Computed values

A thin film exposing the (100) face of silica (roughly 10 Å in thickness, outermost O sites occupied by Se) was studied in GGA-PBEsol, where its density of electronic states g(E) within roughly 0.2 eV on either side of the Fermi level equals 0.070 states/eV per atom.
Within MACE-MPA-0 (machine-learned potential), NiCu$_{6}$ (#12) (remark: without LO-TO splitting) is found to have a highest Γ-point phonon frequency of 238 cm⁻¹.